First-principles data

| compound | space group | system | theory | lattice parameter a [Å] | c [Å] | theoretical density [g/cc] | average nearest-neighbor distance ⟨dNN⟩ [Å] | minimum first-shell distance around C [Å] | distance from carbon to the furthest atom in its first coordination sphere [Å] |
|---|---|---|---|---|---|---|---|---|---|
| Si₃C | P3m1, trigonal | at 6 GPa | DFT-r2SCAN | 3.347 | 17.43 | 2.836 | 2.000 | 1.890 | 2.009 |